As2GaN2Sb3 [Cmm2, No. 35], in the unit cell of In3GaN2As2 by r²SCAN → lowest optical phonon at the zone centre (negative if imaginary) -146.2 cm⁻¹
Ba2LaNbO6 [C2/m, No. 12], +1% [100] uniaxial strain by PET-MAD-S 1.6 (machine-learned potential) → lowest optical phonon at the zone centre (negative if imaginary) 49.42 cm⁻¹
AgCo2Sn4 [R-3m, No. 166] by HSE → lowest optical phonon at the zone centre (negative if imaginary) 75.88 cm⁻¹
Ce2N2Se [P-3m1, No. 164] by GGA-PBEsol → lowest optical phonon at the zone centre (negative if imaginary) 121.0 cm⁻¹
RuTi5 [Cmmm, No. 65], +2% [100] uniaxial strain by CHGNet 0.3.0 (machine-learned potential) (remark: doubtful: it relaxed to a cell whose proportions differ from the given one's by over 8%) → lowest optical phonon at the zone centre (negative if imaginary) -62.50 cm⁻¹
Ga3PSb2 [I-4m2, No. 119], at p = 1.5 GPa by r²SCAN → lowest optical phonon at the zone centre (negative if imaginary) 67.61 cm⁻¹, mean lattice thermal conductivity at 300 K 21.18 W/(m K), lattice thermal conductivity across the c axis at 300 K 23.04 W/(m K), mean lattice thermal conductivity at 300 K with a single isotope of each element 21.72 W/(m K)
Cu2GaTlS4 [I-42m] by GGA-PBEsol → lowest optical phonon at the zone centre (negative if imaginary) 60.03 cm⁻¹
IrPtSn4 [P4/mmm, No. 123], (001)-plane biaxial strain: +0.8% by PET-OMat-S (machine-learned potential) → lowest optical phonon at the zone centre (negative if imaginary) 74.14 cm⁻¹